DFT results

Formula & Symmetry & Functional & n$_{max}$ at 1550 nm \\
\hline
TaIrSn & #216 & r²SCAN+rVV10 with the gap of HSE06, with independent particles & 3.98 \\
SnGe$_7$B$_{24}$ & #8 & r²SCAN with the gap of HSE06, with independent particles & 3.37 \\
MgCd$_2$GeTe$_2$Se$_2$ & #156 & r²SCAN+rVV10 with the gap of HSE06, with independent particles & 3.75 \\
In$_2$Te$_3$Se$_2$ & #12 & r²SCAN+rVV10 with the gap of HSE06, with independent particles & 4.00 \\